Simulation summary

| Compound | Symmetry | Functional | Result |
|---|---|---|---|
| Sc2TiIn3 | Cmmm | r2SCAN meta-GGA | Vzz(Ti) -0.36 ×10²¹ V/m²; Ti quadrupolar asymmetry parameter ηQ 0.80; modulus of the titanium nuclear quadrupole coupling e²Qq/h 2.17 MHz; highest Ti NQR frequency 0.433 MHz |
| K4Au8Ga | C2/m | r2SCAN meta-GGA | Vzz(Ga) 8.52 ×10²¹ V/m²; Ga quadrupolar asymmetry parameter ηQ 0.32; modulus of the gallium nuclear quadrupole coupling e²Qq/h 35.2 MHz; highest Ga NQR frequency 17.9 MHz |
| Sr2NiZnGa2 | Ibam | r2SCAN meta-GGA | Vzz(Sr) 1.61 ×10²¹ V/m²; Sr quadrupolar asymmetry parameter ηQ 0.09; modulus of the strontium nuclear quadrupole coupling e²Qq/h 11.9 MHz; highest Sr NQR frequency 1.98 MHz; Vzz(Zn) -0.66 ×10²¹ V/m²; Zn quadrupolar asymmetry parameter ηQ 0.26 |
| K2PbIn2O6 | C2/m | r2SCAN meta-GGA | Vzz(K) -3.62 ×10²¹ V/m²; K quadrupolar asymmetry parameter ηQ 0.04; modulus of the potassium nuclear quadrupole coupling e²Qq/h 5.27 MHz; highest K NQR frequency 2.64 MHz; Vzz(Pb) 16.3 ×10²¹ V/m²; Pb quadrupolar asymmetry parameter ηQ 0.18 |
| La2AgAl2 | C2/m | r2SCAN meta-GGA | Vzz(Ag) 18.1 ×10²¹ V/m²; Ag quadrupolar asymmetry parameter ηQ 0.02 |
| Pd2CuAg | R-3m | r2SCAN meta-GGA | Vzz(Cu) -1.89 ×10²¹ V/m²; Cu quadrupolar asymmetry parameter ηQ 0.00; modulus of the copper nuclear quadrupole coupling e²Qq/h 10.0 MHz; highest Cu NQR frequency 5.02 MHz; Vzz(Ag) -2.59 ×10²¹ V/m²; Ag quadrupolar asymmetry parameter ηQ 0.00 |
| CsPaOSe2 | P21/m | r2SCAN+rVV10 | Vzz(Cs) -4.39 ×10²¹ V/m²; Cs quadrupolar asymmetry parameter ηQ 0.85; modulus of the cesium nuclear quadrupole coupling e²Qq/h 0.364 MHz; highest Cs NQR frequency 0.072 MHz; Vzz(Pa) 11.8 ×10²¹ V/m²; Pa quadrupolar asymmetry parameter ηQ 0.84 |
| SrPd2Al2 | P4/nmm | r2SCAN meta-GGA | Vzz(Sr) 1.11 ×10²¹ V/m²; Sr quadrupolar asymmetry parameter ηQ 0.00; modulus of the strontium nuclear quadrupole coupling e²Qq/h 8.15 MHz; highest Sr NQR frequency 1.36 MHz |
| Hf3Cu2Zn4 | C2/m | r2SCAN meta-GGA | Vzz(Cu) 5.03 ×10²¹ V/m²; Cu quadrupolar asymmetry parameter ηQ 0.10; modulus of the copper nuclear quadrupole coupling e²Qq/h 26.7 MHz; highest Cu NQR frequency 13.4 MHz |
| KCdMnCl6 | C2/c | r2SCAN+U+rVV10 | Vzz(K) -1.18 ×10²¹ V/m²; K quadrupolar asymmetry parameter ηQ 0.37; modulus of the potassium nuclear quadrupole coupling e²Qq/h 1.72 MHz; highest K NQR frequency 0.881 MHz; Vzz(Cd) 6.36 ×10²¹ V/m²; Cd quadrupolar asymmetry parameter ηQ 0.68 |
| Mg(AsF6)2 | P-1 | r2SCAN+rVV10 | Vzz(Mg) -0.33 ×10²¹ V/m²; Mg quadrupolar asymmetry parameter ηQ 0.91; modulus of the magnesium nuclear quadrupole coupling e²Qq/h 1.57 MHz; highest Mg NQR frequency 0.421 MHz; Vzz(As) 3.56 ×10²¹ V/m²; As quadrupolar asymmetry parameter ηQ 0.17 |
| YTiGe4 | Amm2 | r2SCAN meta-GGA | Vzz(Y) 2.26 ×10²¹ V/m²; Y quadrupolar asymmetry parameter ηQ 0.47; Vzz(Ti) -1.49 ×10²¹ V/m²; Ti quadrupolar asymmetry parameter ηQ 0.84; modulus of the titanium nuclear quadrupole coupling e²Qq/h 8.88 MHz; highest Ti NQR frequency 1.76 MHz |